Computed values

r²SCAN+D3(BJ) predicts that trigonal PbSnZn₂Te₄ in #156 has a mean electron effective mass of 0.53 m_e.
evGW@r²SCAN gives tetragonal Ba₃ZnP₂O in #123 (at 1.5 GPa) a calculated smallest direct gap of 1.569 eV.